Calculated properties

C_i point defect near the interface of a-Al2O3 on a-InGaZn4O7, 3.5 Å into the amorphous InGaZn4O7 from interface 2, bonded to 3 O at charge +4, bonded to 1 In + 2 O at charge +2 by TASK (remark: one site in one model; one charge is only metastable; the glass itself may hold the carrier; includes a wider rearrangement of the stack; the same calculation in HSE06 missed its lab check) → transition level above valence band of amorphous InGaZn4O7 (+3/+2) -0.28 eV
O_i point defect near the interface of a-HfO2 on a-InGaZn4O7, interface 1, depth 2.4 Å into a-HfO2, CN(Hf) = 3 and CN(O) = 1 for charge +2, CN(Hf) = 4 for charge -2 by TASK (remark: one site in one model; a metastable level in HSE06; includes a wider rearrangement of the stack; the defect moves or rebonds away from this site; not converged with the cell's size; the same calculation in HSE06 missed its lab check) → transition level above valence band of amorphous InGaZn4O7 (0/-1) 1.95 eV